Compound & Space group & Functional & Result \\
\hline
LiLuNi2B8 & Amm2 & r²SCAN & density 6.07 g/cm3; cohesion energy 5.75 eV/atom; density of states at the Fermi level 0.281 per eV per atom \\
GaSSi & R-3m & r²SCAN & computed direct gap E_g^dir 1.41 eV \\
Li3LaSb2 & P-3m1 & an independent-particle absorption spectrum (r2SCAN, shifted to G0W0's gap) & polarization-dependent absorption edge shift 0.02 eV; photovoltaic efficiency limit for an absorber thickness of 500 nm 5.0 %; abs. coeff. (1064 nm) 0.00 per μm; birefringence value (Δn) at λ = 1064 nm 0.242; refractive index at a wavelength of 1064 nm 4.07; computed absorption onset relative to the band gap 0.83 eV \\
AgInGeSe4 & I-4 & r²SCAN & density 5.43 g/cm3; ΔE vs. competing phases -10 meV per atom; cohesion energy 3.20 eV/atom \\
B3P4N3Se2 & P3 & HSE06 & computed direct gap E_g^dir 3.15 eV \\
H4Li3Pt3 & Pmmm & PBEsol & enthalpy of formation -0.47 eV/atom \\
AlB2BiO6 & R-3c & r²SCAN & density 5.75 g/cm3; ΔE vs. competing phases 12 meV per atom; cohesion energy 6.00 eV/atom \\
Au2Y3 & P4/mbm & r²SCAN & enthalpy of formation -0.76 eV/atom \\
CdH4MgO4 & P-3m1 & r2SCAN+rVV10 & computed direct gap E_g^dir 3.08 eV \\
K2NiF4-type calcium orthogermanate & - & a calculation of effective masses (r2SCAN on HSE06's structure, without spin-orbit coupling) & hole effective mass in the lightest direction 0.80 mₑ; largest principal effective mass of holes 2.33 mₑ; separation ΔE between the top valence band and the next lower band at the hole band edge 0.25 eV; minimum interband spacing to the next-higher band over near-edge electron states 1.42 eV; minimum splitting between the top two valence bands near the VBM 0.16 eV \\
CaS4Sc2 & C2/m & r²SCAN & enthalpy of formation -2.24 eV/atom \\
FeSSe & Pmn21 & r²SCAN & total (electronic + ionic) dielectric constant 21.3 \\
vacancy-ordered double perovskite thallium zirconium chloride & Fm-3m & HSE06 & computed VBM–CBM gap 4.54 eV \\
Cl2CsLi & P4/nmm & r2SCAN+rVV10 & incompressibility 22 GPa; shear modulus 9 GPa; elastic modulus (E) 24 GPa \\
K2O & Pnma & r²SCAN & computed Kane energy at the minimum direct band gap 0.00 eV \\
HgMg3Sr2 & R-3m & r2SCAN, for the best-conducting or the mean polarisation & energy of the lowest-lying plasmon mode for the most conducting or the mean polarization 9.81 eV \\